First-principles data

We ran HSE06 ΔSCF on r2SCAN geometries on Mg<sub>Zn</sub>-V<sub>Zn</sub> in InGaZnO<sub>4</sub> (space group P2/m) (Ga and Zn ordered in rows, charge -2, atom: O with 2 Ga at 1.83 Å and 1 Mg at 2.08 Å, 2.1 Å from the defect) (remark: such values missed their lab check) and found that its core-level O 1s binding-energy shift (relative to the same site in the perfect crystal) is -1.37 eV and its core-level O 1s binding-energy shift (relative to the mean over O's sites in the perfect crystal) is -1.09 eV. We ran a mean-field microkinetic model on RPBE//rev-vdW-DF2 (worse than guessing on published processes) on thermal ALD of ruthenium on the (0001) surface of ruthenium by sequential exposure to (η5-C5H5)Ru(CO)2CH3 and NH<sub>3</sub> (doses: 10 Pa for 2 s then 100 Pa for 10 s, with 5 s purges) (remark: this model missed its lab check; the model has no sink for the precursor's carbon, so any that stays limits growth; no growth of Ru, with solid C favoured; that may be false, as this functional puts deposition too far uphill; not yet steady) and found that its net Ru growth per cycle (100 °C) is 0.011 atoms/nm². When Ge–Ge bond rupture on H₂O attack in aqueous medium (germanium represented by the cluster Ge(OH)<sub>3</sub>–GeH<sub>3</sub>) (3 further explicit waters, in pure water, associative path) is calculated with ωB97M-V/SMD//B3LYP-D4 (remark: this method missed its lab check; the change with temperature is unreliable; ωB97M-V's barriers for Ge and SiGe are far above those from measured etch rates), the Gibbs energy barrier at 80 °C (largest rise from the reactants or any minimum reached first) is 170.3 kJ/mol, the log10 of the Eyring rate per bond in s⁻¹ (80 °C, in pure water) is -12.3, the Gibbs energy barrier at 160 °C (largest rise from the reactants or any minimum reached first) is 185.0 kJ/mol and the log10 of the Eyring rate per bond in s⁻¹ (160 °C, in pure water) is -9.4. When Pd on C's site in 4H-SiC (space group P63mc) (4H polytype, hexagonal (h) C site, charge +2, no free-carrier scattering, 1e20 defects/cm³, averaged over directions) is calculated with r2SCAN + T-matrix and Boltzmann transport (remark: this method missed its lab check on dopants that give free carriers; the defect's scattering is probably a little low), the lattice thermal conductivity at 200 K is 206 W/(m K), the lattice thermal conductivity at 400 K is 125 W/(m K) and the lattice thermal conductivity at 600 K is 91.1 W/(m K). When adsorbed CF<sub>3</sub>COOH on bare W(110) (coverage 0.88 per nm², intact) is calculated with r2SCAN+rVV10, the deformation energy of the surface is 0.25 eV, the deformation energy of the adsorbate is 3.74 eV, the interaction energy of the deformed adsorbate and surface is -6.49 eV and the nonlocal dispersion term of the adsorption energy is -0.47 eV. We ran rev-vdW-DF2 on the Al<sub>3</sub>Ta (211) surface (space group I4/mmm) (outer planes as cut: Al/Ta/Al/Al at depths of 0.0/0.4/0.8/1.3 Å, axes: 3.8 × 3.8 × 8.6 Å) (remark: not checked against measurements) and found that its surface energy (at mid-range chemical potentials) is 2.30 J/m², its surface energy (Al-poor limit) is 2.26 J/m² and its surface energy (Al-rich limit) is 2.34 J/m². We ran HSE06 on Nb on Mo's site beside O on S's site in free-standing monolayer 2H-MoS2 (remark: not checked against measurements) and found that its binding energy (positive if they attract) (between neutral defects) is 0.35 eV. When the reaction SiH2* → SiH* + H* (further dissociation; following SiH4 → SiH3* + H* and then SiH3* → SiH2* + H*; the grafted Si is bonded to four Mo of the surface) on adsorbate-free Mo(110) (1.12 nm² cell) is calculated with r2SCAN+rVV10 (remark: not checked against measurements), the reaction energy is -0.19 eV and the reaction energy (to the product, at the best site found) is -0.44 eV. When the gas-phase reaction VEt4 + NH3 → VEt3(NH2) + C2H6 is calculated with ωB97M-V//PBE0-D3(BJ) in PySCF (remark: not checked against measurements; the barrier from the reactants' complex may be much higher), the activation enthalpy at 298 K (one step, from separated reactants) is 73.1 kJ/mol. When Cr<sub>i</sub> in wurtzite CdS is calculated with r2SCAN+rVV10, the Bader charge of the Cr atom (defect charge +3) is 1.43 e, the Bader charge of the Cr atom (defect charge +2) is 1.23 e and the Bader charge of the Cr atom (defect charge +1) is 0.83 e. We ran ωB97M-V/C-PCM//B3LYP-D4 on the splitting of the germanium model compound Ge(GeH<sub>3</sub>)<sub>2</sub>F-GeH<sub>3</sub> at the Ge-Ge bond by the HF<sub>2</sub>⁻ anion in water (3 further explicit waters, etchant at 1 mol/L, associative path) (remark: this method missed its lab check; ωB97M-V's barriers for Ge and SiGe are far above those from measured etch rates) and found that its Gibbs energy barrier at 25 °C (largest rise from the reactants or any minimum reached first) is 123.9 kJ/mol and its log10 of the Eyring rate per bond in s⁻¹ (25 °C, 1 mol/L of etchant) is -8.9. We ran harmonic transition-state theory on optB88-vdW//rev-vdW-DF2 on the reaction (CH3)3CN* → CH3C(CH2)(CH3)N* + H* on Si-terminated tetragonal MoSi2(112) precovered with 16.9 Si per nm² (1.24 nm² cell) (remark: the same calculation in rev-vdW-DF2 missed its lab check on clean surfaces' barriers; the surface itself rearranges; the layer rearranges into a lower form than its reference; the layer has a lower arrangement that the search missed; counts from the reactant's rearranged layer) and found that its log10 of the forward rate constant in s⁻¹ (200 °C) is -7.1, its log10 of the forward rate constant in s⁻¹ (300 °C) is -3.7, its log10 of the forward rate constant in s⁻¹ (400 °C) is -1.3 and its log10 of the backward rate constant in s⁻¹ (300 °C, per site at unit coverages) is -10.1. We ran a collision-limit estimate on ωB97M(2)//PBE0-D3(BJ) with Lindemann falloff on the gas-phase reaction WCl5 → WCl4 + Cl (remark: not checked against measurements; spin-orbit coupling is treated only roughly) and found that its log10 of an upper bound on the rate constant in s⁻¹ (300 °C, in 100 Pa of N2) is -7.9. We ran r2SCAN molecular dynamics on one impact of a neutral 25 eV Ar atom on fluorinated (-111) surface of monoclinic HfO<sub>2</sub> with 18.3 fluorine atoms per square nanometer (incident along the normal, aimed at a point 0.1 Å from the highest Hf atom, on a line that passes 0.54 Å from F 1.8 Å above the top and 0.10 Å from Hf at the top, slab at 0 K) (remark: not checked against measurements; one trajectory, not a mean) and found that its kinetic energy of the reflected Ar is 3.50 eV, its share of its energy that the reflected Ar keeps is 14.0 %, its exit angle of the reflected Ar (from the normal) is 41 degrees and its scattering angle of the reflected Ar (from its incident direction) is 139 degrees. When a gain peak (mostly the N-H stretch of NH2 bonded to Hf and Si) in the infrared difference spectrum (after less before, reacting groups only, field normal to the surface, 20 cm-1 line width) of the step N-H* + HfCl4 → N-HfCl3* + HCl on α-cristobalite SiO2(101) with 4.9 NH2 per nm² (1.6 nm² cell) is calculated with r2SCAN+rVV10 (remark: such values missed their lab check in r2SCAN+rVV10; one of several forms of this termination; the product may have lower forms), the harmonic wavenumber is 3520 cm-1. We ran r2SCAN on interstitial hydrogen in amorphous indium gallium zinc oxide (In:Ga:Zn = 5:1:3) (168-atom sample no. 5) (remark: a learned potential made the glass; the activation energy is too high, to judge by measurements) and found that its long-range migration barrier from the deepest site (charge +1) is 1.68 eV. When the reaction PH2* → PH* + H* (decomposition of an adsorbed fragment; the group's H moves to a surface As atom that is three or more bonds from its site, and its P atom bonds to a surface Ga atom that is two bonds from its site) at two bonded surface atoms (Ga-PH2 and As-H) on otherwise clean GaAs(110) (1.35 nm² cell) is calculated with rev-vdW-DF2//r2SCAN+rVV10 (remark: not checked against measurements), the reaction energy is 1.26 eV and the reaction energy (to the product, at the best site found) is 0.46 eV. When the NiSi<sub>2</sub>(111)/3C-SiC(111) coincidence interface (Si/Si termination) containing interstitial O (one solute atom per 1.13 nm², matched at 9:13 surface cells, rotated by 13.9°, SiC strained by 2.9% and 2.9%) is calculated with r2SCAN (remark: this method missed its lab check; an idealized interface, with no sites tried inside the SiC; the conductor would break within itself first), the Rice-Wang change in the work of separation per solute atom (negative if embrittling) (solute on the NiSi2 fracture surface) is 0.88 eV and the change in the work of separation per area (solute on the NiSi2 fracture surface) is 0.12 J/m². We ran HSE06 on Mg on Ga's site next to a vacancy of Ga in wurtzite GaN (space group P63mc) (charge -1, spin 3/2, about C1 symmetry, nucleus: Ga with 4 N at 1.89 to 1.97 Å, 1.89 Å from the atom with the most spin) (remark: the isotropic part lacks core polarization) and found that its isotropic ⁶⁹Ga hyperfine coupling a is -36.0 MHz and its axial ⁶⁹Ga hyperfine coupling b (A∥ = a + 2b) is 0.52 MHz. When polar orthorhombic (Pca21) Hf0.5Zr0.5O2 with Gd on 6.25% of the cation sites and compensating vacancies on 1.56% of the O sites ((111) film at -1% biaxial strain, one quasi-random Hf15Zr15Gd2O63 cell) is calculated with r2SCAN+rVV10 (remark: not checked against measurements), the mean static permittivity (at fixed strain) is 22.4, the static permittivity normal to the film (at fixed strain) is 22.8, the mean optical permittivity is 4.84, the static permittivity along the long axis a (at fixed strain) is 19.5, the static permittivity along b (at fixed strain) is 23.5 and the static permittivity along the polar axis c (at fixed strain) is 24.3. We ran ωB97M-V/SMD//B3LYP-D4 on the fifth intermediate in the aqueous cleavage of the Si-N bond of Si(NHSiH3)3-NH2 (a cluster model of silicon nitride) by water (helped by H3PO4) (3 further explicit waters, etchant at 1 mol/L, associative path; at this point: adduct) and found that its Si-N Wiberg bond order (bond to the leaving group) is 0.42, its intrinsic atomic orbital charge on the central Si is 1.73 e, its intrinsic atomic orbital charge on the leaving N is -0.76 e and its Si-O Wiberg bond order (new bond) is 0.72. When Al on N's site in wurtzite AlN (space group P63mc) (charge +1, spin 3/2, about C3v symmetry, nucleus: Al with 4 Al at 2.37 to 2.39 Å, part of the defect and with the most spin) is calculated with r2SCAN on HSE06 geometries, the quadrupole coupling eQVzz/h of ²⁷Al is -4.17 MHz and the net spin on the atom (in its Voronoi cell) is 1.179 electrons. When an O atom (bonded to 3 Ga; 3.15 Å from the defect) at an O vacancy holding two H (charge +2; as one H on metal and a hydroxyl; the missing O was bonded to 3 Ga; nearest metals Ga at 1.8 Å, Ga at 1.9 Å, Ga at 2.2 Å, Ga at 3.4 Å and Ga at 3.7 Å) in amorphous GaZnO_x (Ga/Zn = 5/1) is calculated with r2SCAN (remark: such values missed their lab check; a learned potential made the glass), the quadrupole coupling C_Q of ¹⁷O is 5.80 MHz and the field-gradient asymmetry η is 0.67. We ran binary-encounter-Bethe (BEB) theory on Hartree-Fock orbitals with an ωB97M-V threshold on gaseous Zn(NEtMe)2 (name: bis(ethylmethylamido)zinc) (remark: not checked against measurements) and found that its total electron-impact ionization cross section at 8 eV is 0.207 Å², its total electron-impact ionization cross section at 10 eV is 1.07 Å², its total electron-impact ionization cross section at 12 eV is 1.88 Å², its total electron-impact ionization cross section at 15 eV is 3.78 Å², its total electron-impact ionization cross section at 20 eV is 8.55 Å² and its total electron-impact ionization cross section at 30 eV is 15.8 Å².